Calculated properties

DFT-PBEsol predicts that ZrNi6Si6 in P6/mmm (remark: doubtful: the average over energy may be far from the value at the Fermi level itself, and can even change the other way) has a density of states within about 0.4 eV of the Fermi energy of 0.565 states/eV per atom.
MS0 gives LaZnIn in P63mc a density of states within about 0.4 eV of the Fermi energy of 0.292 states/eV per atom.
DFT-PBEsol gives Co4Pd2PtMn2 in C2/m a density of states within about 0.4 eV of the Fermi energy of 1.238 states/eV per atom, a spin polarization ratio near the Fermi energy of -23.43 %, a highest zone-center phonon frequency of the computed cell of 264.7 cm-1, a largest local magnetic moment (spin contribution) of 3.280 μ_B and a formation energy referenced to the C2/m phases of Co4Pd3Mn2 and Co4Pt3Mn2 of 3.024 meV/atom.
OFR2 gives HfTi4Al2C3 in R3m a density of states within about 0.4 eV of the Fermi energy of 0.342 states/eV per atom.
DFT-HSE06 gives CaAgGa4 in C2/m a density of states within about 0.4 eV of the Fermi energy of 0.290 states/eV per atom.
optPBE-vdW predicts that Au7Al3 in P63mc has a density of states within about 0.4 eV of the Fermi energy of 0.283 states/eV per atom.
MVS predicts that a lanthanum atom occupying an yttrium lattice site in YAlGe in I4/mmm (1 out of 10) has a density of states within about 0.4 eV of the Fermi energy of 0.337 states/eV per atom.
DFT-r2SCAN predicts that a neutral copper-on-hafnium antisite in HfCuZn in P-6m2 (supercell size: 36 atoms) has a density of states within about 0.4 eV of the Fermi energy of 0.643 states/eV per atom.
N12 predicts that TaFe2Ni9 in P4/mmm has a density of states within about 0.4 eV of the Fermi energy of 0.871 states/eV per atom, a spin polarization ratio near the Fermi energy of -50.50 % and a largest local magnetic moment (spin contribution) of 2.885 μ_B.
N12 gives an indium atom occupying a gold lattice site (next to 6 Au and 8 La) in La2Au3 in I4/mmm (1 out of 15) a density of states within about 0.4 eV of the Fermi energy of 0.729 states/eV per atom.
DFT-PBEsol predicts that a gallium atom occupying an aluminum lattice site in Ni2Cu3Al3 in P-62m (1 out of 9) has a density of states within about 0.4 eV of the Fermi energy of 0.296 states/eV per atom.
TM gives In4BiSb3O8 in R-3m (remark: doubtful) a density of states within about 0.4 eV of the Fermi energy of 0.172 states/eV per atom.
DFT-r2SCAN predicts that a scandium atom occupying a niobium lattice site in A15 Nb3Te (1 out of 24) has a density of states within about 0.4 eV of the Fermi energy of 0.483 states/eV per atom.
DFT-PBEsol predicts that a neutral aluminum-on-zinc antisite (next to 3 Al and 9 Zn) in Zn4Al3 in P63/m (supercell size: 28 atoms) has a density of states within about 0.4 eV of the Fermi energy of 0.358 states/eV per atom.
AM05 predicts that a neutral N vacancy in La2MnZnN in P4/mmm (30-atom cell) has a density of states within about 0.4 eV of the Fermi energy of 0.793 states/eV per atom, a net spin magnetization integrated over the cell of 0.000 μ_B and a largest local magnetic moment (spin contribution) of 3.534 μ_B.
SCAN+rVV10 gives HfZrMoRh in F-43m a density of states within about 0.4 eV of the Fermi energy of 0.801 states/eV per atom.